DFT results

* orthorhombic Ag₄NbHfSc₂ [Pmm2, No. 25]: DFT-LDA formation energy -0.05 eV atom⁻¹
* hexagonal AgYSi [P6̄2m, No. 189]: PW91 (remark: doubtful: it includes the strain energy of another functional's geometry) formation energy -0.61 eV atom⁻¹
* hexagonal ordered GaTe₀.₅Se₀.₅ [P6̄m2, No. 187]: PET-OMat-S+D3(BJ) (machine-learned potential) formation energy -0.41 eV atom⁻¹
* Mn6PtNi [P4/mmm]: DFT (PBE) (remark: doubtful: it includes the strain energy of another functional's geometry) formation energy 0.01 eV atom⁻¹